First-principles data

optB88-vdW run on AlB2 (P6/mmm), (10-11) surface, 14.2 Å film finished: WF = 4.4 eV
HSEsol run on Co2FeB, film, in (010) orientation,, around 10 angstroms thick, outermost cobalt swapped out for palladium (remark: doubtful) finished: WF = 4.4 eV